DFT results

| Crystal | Space group | Case | Theory | Remark | Result |
|---|---|---|---|---|---|
| orthorhombic Fe₆CoNi | Amm2 | - | DFT (PBE) | - | density of states within about 0.2 eV of the Fermi energy 0.916 states/eV per atom; spin polarization near the Fermi level -40.55 %; max. atomic spin moment m_s 2.584 Bohr magnetons |
| trigonal TaCrSiC | P3̄m1 | under an applied pressure of 15 GPa | DFT (PBEsol) | - | density of states within about 0.2 eV of the Fermi energy 0.667 states/eV per atom |
| rhombohedral ordered Zr₀.₅Ti₀.₅N | R3̄m | (0001)-plane biaxial strain: +3% | DFT (r2SCAN) | - | density of states within about 0.2 eV of the Fermi energy 0.368 states/eV per atom |
| tetragonal Ba₂SnTaO₆ | P4/mmm | - | LAK | - | density of states within about 0.2 eV of the Fermi energy 0.098 states/eV per atom |
| monoclinic AgCuAl₃ | P2/m | - | DFT-LDA | - | density of states within about 0.2 eV of the Fermi energy 0.273 states/eV per atom |
| ScHfCu2 | P4/mmm | +1% uniaxial strain along [100] | DFT (PBEsol) | - | density of states within about 0.2 eV of the Fermi energy 1.115 states/eV per atom; E_strain 0.162 meV per atom; longitudinal stress in uniaxial tension (+) or compression (−) 0.446 GPa |
| trigonal lithium vanadium disulfide | P3̄m1 | - | DFT (PBE) | not the ground state | density of states within about 0.2 eV of the Fermi energy 0.944 states/eV per atom; ⟨v_F⟩ 0.987 10⁵ m/s; spin polarization near the Fermi level 97.48 %; max. atomic spin moment m_s 1.755 Bohr magnetons |
| orthorhombic PdAuSn₈ | C222 | - | LAK | doubtful | density of states within about 0.2 eV of the Fermi energy 0.354 states/eV per atom |
| tetragonal ditantalum boride | I4/mcm | - | revTPSS | - | density of states within about 0.2 eV of the Fermi energy 0.460 states/eV per atom |
| trigonal TiMoAlC | P3̄m1 | (0001)-plane biaxial strain: +1% | DFT (PBE) | - | density of states within about 0.2 eV of the Fermi energy 0.301 states/eV per atom |
| tetragonal Co₂RuPd₂Si₅ | P4mm | - | DFT (PBE) | - | density of states within about 0.2 eV of the Fermi energy 0.528 states/eV per atom |
| monoclinic IrPdNi₂Si₄ | Pm | - | DFT (PBE) | - | density of states within about 0.2 eV of the Fermi energy 0.246 states/eV per atom |
| monoclinic Ag₂Cu₃NiSn₂ | Pm | +2% [001] uniaxial strain | DFT (r2SCAN) | - | density of states within about 0.2 eV of the Fermi energy 0.337 states/eV per atom |
| rhombohedral MoCoAl₄ | R3̄m | - | TPSS | - | density of states within about 0.2 eV of the Fermi energy 0.554 states/eV per atom |
| cubic YAu | Pm3̄m | in the YCu lattice | DFT (PBE) | - | density of states within about 0.2 eV of the Fermi energy 0.622 states/eV per atom; ⟨v_F⟩ 6.151 10⁵ m/s |
| trigonal TaWS₂Se₂ | P3m1 | (0001)-plane biaxial strain: -2.4% | vdW-DF-cx | - | density of states within about 0.2 eV of the Fermi energy 0.441 states/eV per atom |